Task: estimate the DFT-r2SCAN result for Lu5Sn3O (lutetium tin oxide) (P63/mcm).
Answer: λ at the reflectance dip 690 nm and dip reflectance 42 %